## the aqueous equilibrium [Ce(OH)(H2O)7]³⁺ ⇌ [CeO(H2O)6]²⁺ + H2O + H⁺
LC-ωPBE-D3(BJ)/SMD//B3LYP-D4 with no outer waters and a literature proton hydration energy results
remark: the same calculation in ωB97M-V/SMD missed its lab check; the method's mean absolute error on like measurements is 4.1 log units
pKa at 25 °C: -8.3

## amorphous InGaZnO4, O atom (bonded to 1 In, 1 Ga and 2 Zn; 2.68 Å from the defect) at interstitial H (charge +1; as a hydroxyl; nearest metals Ga at 2.3 Å, Zn at 2.6 Å, In at 2.8 Å, In at 2.9 Å and In at 3.0 Å)
LAK on r²SCAN geometries results
remark: such values missed their lab check; a learned potential made the glass; includes a lasting rearrangement of the glass
quadrupole coupling C_Q of ¹⁷O: 3.12 MHz

## hexagonal gallium(III) nitride, Ga vacancy (V_{Ga}), charge -2, spin 1/2, about Cs symmetry, nucleus: Ga with 4 N at 1.92 to 1.96 Å, 1.92 Å from the atom with the most spin, mean of 2 alike
DFT-HSE06 results
remark: the isotropic part lacks core polarization
principal ⁶⁹Ga hyperfine value (smallest in size): -100 MHz
principal ⁶⁹Ga hyperfine value (middle in size): -103 MHz
principal ⁶⁹Ga hyperfine value (largest in size): -104 MHz

## In-Zn-O in the amorphous phase (In:Zn at. ratio 1:3), In atom (neighbours O at 2.09, 2.13, 2.16, 2.17 and 2.29 Å; nearest metal Zn at 3.00 Å; 2.59 Å from the defect) at an O vacancy (charge +1; the missing O was bonded to 1 In and 3 Zn; nearest metals Zn at 1.8 Å, Zn at 2.0 Å, Zn at 2.4 Å, In at 2.6 Å and Zn at 3.1 Å)
HSE06 on r²SCAN geometries results
remark: not checked against measurements; a learned potential made the glass; it may ionize in a larger cell; this method's Ga and In couplings were 30 to 70% too small in two measured radicals; the isotropic part lacks core polarization; this form is never the stable one in HSE06
isotropic ¹¹⁵In hyperfine coupling: 105 MHz
principal ¹¹⁵In hyperfine value (smallest in size): 101 MHz
principal ¹¹⁵In hyperfine value (middle in size): 102 MHz
principal ¹¹⁵In hyperfine value (largest in size): 112 MHz

## densified vitreous SiO2, one triplet O2 molecule, at one cell's bottleneck, in a ring of 9 Si and 9 O atoms, centred 2.08 Å from the nearest atom of the undisturbed glass, closest contact O to O 2.34 Å, at the transition state
r²SCAN+rVV10 results
remark: the glass is a bond-switching model; the search can miss sites where the gas takes an electron or reacts; a lower path may be missing
harmonic wavenumber of the guest with the glass held still (highest mode): 1610 cm-1
harmonic wavenumber of the guest with the glass held still (2nd highest mode): 350 cm-1
harmonic wavenumber of the guest with the glass held still (3rd highest mode): 290 cm-1
harmonic wavenumber of the guest with the glass held still (4th highest mode): 220 cm-1
harmonic wavenumber of the guest with the glass held still (5th highest mode): 200 cm-1

## pair of neutral Zr and Cs atoms in vacuum, lowest electronic state found, positive if the Cs end is positive
scalar-relativistic r²SCAN results
dipole moment (0.8 Å apart): 1.93 D
dipole moment (0.9 Å apart): 2.91 D
dipole moment (1 Å apart): 3.25 D
dipole moment (1.1 Å apart): 2.90 D
dipole moment (1.2 Å apart): 1.75 D
dipole moment (1.3 Å apart): 0.70 D

## CHCHC/Mo(110) adsorption system
rev-vdW-DF2 results
net Bader charge on the adsorbate: -1.57 e
work function change on adsorption (one adsorbate per 1.12 nm²): -0.34 eV
highest harmonic wavenumber of the adsorbate: 2976 cm-1

## germanium (100)-(2×1) surface with one OH group and one hydrogen atom per dimer and the groups lined up on one side of the row, band of the O-H stretch of OH bonded to Ge (2 modes per cell) at the reacting site before the step O-H* + Hf(NMe2)4 → O-Hf(NMe2)3* + HNMe2, 1.3 nm² cell
r²SCAN+rVV10 results
mean length of the stretching bonds: 0.965 Å
Cartesian force constant between the bond's two atoms (along the bond): 48.8 eV/Å²

## bare tungsten(110), reaction HfCp(NMe2)3 → C11H22HfN3* + H* (by C-H scission; HfCp(NMe2)3 = (cyclopentadienyl)tris(dimethylamido)hafnium) at a full inhibitor layer of butanoic acid (bound by nPrCOOH → C4H7O* + O* + ½ H2; 4.0 per nm²), 1.48 nm² cell, gas at 10 Pa
transition-state theory on rev-vdW-DF2//r²SCAN+rVV10 results
remark: not checked against measurements; a product has no bond to the surface, and might desorb; with estimated vibrations
log10 of the reverse rate constant in s⁻¹ (250 °C): 8.7

## adsorbed Ir2 cluster on otherwise adsorbate-free wurtzite ZnO(10-10), unreacted with the surface
rev-vdW-DF2 results
remark: the same calculation in r2SCAN+rVV10 missed its lab check; rests on an intact structure that is metastable against reacting with the surface
energy of the heaped or upright form less the flat-lying form: 0.82 eV

## distorted form of the adsorbate-free c-TaN(100) surface, surface Ta atom (bonded to 5 N, and to Si of the adsorbate; 0.6 Å below the adsorbate-free surface's top heavy atom) beside reacted SiMe3(NHSiMe3) (split into C3H10NSi (on Ta) and C3H9Si (on Ta)), coverage 0.65 per nm²
r²SCAN on r²SCAN+rVV10 geometries results
remark: the thin slab distorts; the surface is metastable, as it has a lower form; other products may be lower
Bader charge of Ta (ground state): 1.79 e
Bader charge of Ta (with the core hole, counting its charge): 1.22 e

## loss of one H atom from adsorbed Ir(CH2CHCH2)(CO)3 to the Ir(111) surface, leaving Ir(CH2CCH2)(CO)3* and H*
rev-vdW-DF2 results
remark: the barrier may be far too high, as the path may not begin at the reactant's lowest pose; it probably has a faster way to split
C-H distance in the transition state (breaking bond): 1.44 Å
magnitude of the transition state's imaginary frequency (rigid slab): 508 cm-1
net Bader charge on the adsorbate in the transition state: -0.35 e
zero-point correction to the forward barrier: -0.17 eV

## the reaction AlCl3* → AlCl2* + Cl* on Al/Ni-terminated NiAl(110) precovered with 7.5 Cl per nm², 0.94 nm² cell
RPBE//rev-vdW-DF2 results
remark: the barrier may be too high, as the path starts above the reactants' lowest state; the saddle has no imaginary mode on a rigid slab; any barrier to entering the layer is left out
energy of the transition state relative to the gas-phase reactant: 2.13 eV

## unsupported 8-cation-layer Hf0.5Zr0.5O2 (100) slab cleaved from the monoclinic P21/c phase, Hf and Zr in alternate planes, bare
r²SCAN on r²SCAN+rVV10 geometries results
remark: not checked against measurements
surface energy (mean of both faces): 1.83 J/m²
energy relative to the bulk monoclinic (P21/c) phase: 392.7 meV per cation
magnitude of the difference between its faces' vacuum levels: 0.00 eV

## baddeleyite-type hafnia, Pd substituting for Hf (Pd_{Hf}), net spin 1 μB at charge -3 and 0 μB at charge -4
DD-r²SCAN results
remark: it has rearranged away from the named sites; a lower electronic state was found; one vibration describes it poorly; such values missed their lab check
Huang Rhys factor (charge -3, from the geometry of charge -4): 88
effective phonon energy (charge -3, along the -3/-4 configuration coordinate): 21 meV
Huang Rhys factor (charge -4, from the geometry of charge -3): 78
effective phonon energy (charge -4, along the -3/-4 configuration coordinate): 23 meV

## amorphous Si2N2O with surface coverages of 1.7 nm⁻² for NH2, 3.4 nm⁻² for OH and 3.4 nm⁻² for NH, reaction O-H* + MoOCl4 → O-MoCl4(OH)*, 1.18 nm² cell
r²SCAN+rVV10 results
remark: not checked against measurements; its edge-sharing tetrahedra may be unusually reactive; one patch of a glass that a learned potential made; the product is barely a minimum; the slab has a lower form
reaction energy (from the separated reactants to the adsorbed products): -0.41 eV

## 4H-silicon carbide (P63mc), interstitial W atom (W_{i}), net spin 0 μB at charge +4 and 1 μB at charge +3
DFT-HSE06 results
remark: an unsure charge correction; such energies were too low in their lab check
vertical emission energy if radiative (electron capture at charge +4): 2.39 eV
vertical photoionization energy (hole release from charge +4): 0.75 eV

## reaction NbH3(Cp)* → NbH3* + (Cp)* on Si-terminated NbSi2(10-12)
optB88-vdW//rev-vdW-DF2 results
remark: the same calculation in rev-vdW-DF2 missed its lab check; the surface itself rearranges; only an estimate, as no saddle converged
activation barrier from the adsorbed reactant: 2.92 eV

## NH2/NH-terminated amorphous Si3N4 (4.3 NH2/nm², 4.3 NH/nm²), reaction SiMe2Cl2 → SiC2H6Cl* + Cl* (SiMe2Cl2 = dichlorodimethylsilane), 1.16 nm² cell, gas at 10 Pa
transition-state theory on r²SCAN+rVV10 results
remark: this method missed its lab check on sticking probabilities; its edge-sharing tetrahedra may be unusually reactive; one patch of a glass that a learned potential made; the slab has a lower form; with estimated vibrations
log10 of the prefactor of the reaction from the adsorbed state in s⁻¹ (250 °C): 12.4
log10 of the rate constant of the reaction from the adsorbed state in s⁻¹ (250 °C): 4.6

## aqueous-phase [CuF2(H2O)4], octahedral, doublet
ωB97M-V/SMD//B3LYP-D4 with no outer waters results
intrinsic atomic orbital charge on Cu: 1.49 e
mean intrinsic atomic orbital charge per F ligand: -0.84 e
mean intrinsic atomic orbital charge per water ligand: 0.05 e
intrinsic atomic orbital charge on the most positive H: 0.424 e
spin population on Cu: 0.81

## O vacancy with extra H and F, near the a-HfO2/a-In2O3 interface, 0.0 Å into the amorphous HfO2 from interface 1
DFT-r2SCAN results
remark: one site in one model; a lower structure may be missing; not checked against measurements
passivation reaction energy (negative if exothermic) exchanging atoms with H2 molecules and F2 molecules (Fermi level at mid-gap of amorphous In2O3): -5.70 eV
passivation reaction energy (negative if exothermic) from HF (Fermi level at mid-gap of amorphous In2O3): -2.89 eV

## scandium trialuminide (Al3Sc) (Pm-3m), stoichiometric crystal
RPBE + transition-state theory with r²SCAN vibrations results
remark: the same calculation in r2SCAN missed its lab check on diffusion in compounds; a lower path may exist
Arrhenius activation energy at 300 °C of the net-transport (not tracer) diffusivity of Sc: 3.58 eV
log10 of the net-transport (not tracer) diffusivity of Sc in cm²/s at 100 °C: -47.6
log10 of the net-transport (not tracer) diffusivity of Sc in cm²/s at 300 °C: -30.7
log10 of the net-transport (not tracer) diffusivity of Sc in cm²/s at 400 °C: -26.1

## In-Zn-O in the amorphous phase (In:Zn at. ratio 1:2), H atom (of a hydroxyl; nearest O at 1.030 and 1.49 Å; its O has Zn at 1.95 Å (which has 4 O), Zn at 1.99 Å (4 O), Zn at 2.04 Å (4 O)) at interstitial H (charge +1; as a hydroxyl; nearest metals Zn at 2.4 Å, Zn at 2.6 Å, Zn at 2.6 Å, Zn at 2.6 Å and Zn at 2.7 Å)
DFT-r2SCAN results
remark: such values missed their lab check, which had only other elements; a learned potential made the glass; the structure isn't a minimum in HSE06
quadrupole coupling C_Q of ²H: 0.134 MHz
field-gradient asymmetry η: 0.03

## wurtzite Zn0.67Mg0.33O:Sn with 2.08% cation-site substitution and 2.08% of cation sites vacant for charge compensation, stress-free, one quasi-random Zn30Mg16SnO48 cell, single domain
DFT-HSE06 results
remark: not checked against measurements; linear only in small strains
piezoelectric constant e31: -0.50 C/m²
piezoelectric constant e15: -0.38 C/m²
piezoelectric constant e31,f of a clamped film: -1.54 C/m²

## amorphous In-Ga-Zn oxide (In:Ga:Zn = 2:3:1), O atom (bonded to 3 Ga and 1 Zn; 2.66 Å from the defect) at interstitial H (charge -1; as H on metal; nearest metals Zn at 1.6 Å, Ga at 2.6 Å, Ga at 2.7 Å, Ga at 3.1 Å and Ga at 3.1 Å)
HSE06 on r²SCAN geometries results
remark: such values missed their lab check; a learned potential made the glass; usually not the lowest form at this charge
quadrupole coupling C_Q of ¹⁷O: -3.38 MHz

## zinc-blende aluminum antimonide, Ni substituting for Al (Ni_{Al})
r²SCAN+rVV10 results
Bader charge of the Ni atom (defect charge 0): 0.11 e
Bader charge of the Ni atom (defect charge -1): 0.10 e
Bader charge of the Ni atom (defect charge -2): -0.06 e

## Si(111), with one H on each top Si atom, etch step (*Si)SiBr3 → *SiBr + SiBr2(g) (SiBr2 leaving), 1.15 nm² cell
RPBE//r²SCAN+rVV10 results
remark: not checked against measurements
reaction energy (to the adsorbed products, before desorption): 0.93 eV

## aqueous half-reaction [VO2Cl2(OH)]²⁻ + H⁺ + e⁻ ⇌ [VOCl2(OH)2]²⁻
PBE0-D3(BJ)/SMD//B3LYP-D4 with no outer waters results
remark: the same calculation in ωB97M-V/SMD missed its lab check; the method's mean absolute error on like measurements is 0.38 V
standard reduction potential vs SHE: 0.84 V

## hydroxylated α-Al2O3(0001), with 15.3 bridging OH per nm², Ti atom (bonded to 4 I, and to 3 O of the surface) of intact adsorbed TiI4, coverage 0.73 per nm²
r²SCAN+rVV10 results
shortest bond length Ti-I: 2.75 Å
longest bond length Ti-I: 2.90 Å
shortest bond length Ti-O (to the surface): 2.14 Å
longest bond length Ti-O (to the surface): 2.23 Å
height above the adsorbate-free surface's top heavy atom: 1.7 Å

## O vacancy near the nitrided SiO2/4H-SiC interface (polar faces), 2.3 Å into the amorphous SiO2 from interface 2, the C face, (000-1), of 4H-SiC against nitrided SiO2, at a site bonded to 2 Si
DFT-HSE06 results
remark: one site in one model; not converged with the cell's size; this method missed its lab check
transition level above valence band of 4H-SiC (+2/0): 1.06 eV
transition level below conduction band of 4H-SiC (+2/0): 2.08 eV
transition level above valence band of amorphous SiO2 (+2/0): 3.35 eV
transition level below conduction band of amorphous SiO2 (+2/0): 4.13 eV

## bare RuAl(110), C atom (bonded to 3 H and Pt) of intact adsorbed Pt(MeCp)Me3, coverage 1.00 per nm²
r²SCAN on r²SCAN+rVV10 geometries results
remark: partly dissociated, with a bond stretched by over 18%; at best metastable, as a reacted form is lower
Bader charge of C (ground state): -0.10 e
Bader charge of C (with the core hole, counting its charge): -1.06 e
adsorbate's gain of Bader electrons with the core hole (which overstates the charge transfer): 0.83

## clean (111) surface of copper, F atom (bonded to 3 Cu of the surface) of adsorbed atomic F, coverage 1.14 per nm²
PBEsol ΔSCF on r²SCAN+rVV10 geometries results
remark: not checked against measurements
core-level F 1s binding-energy shift (relative to F bonded to H in gaseous HF, after adding the adsorbate-free surface's work function): -6.24 eV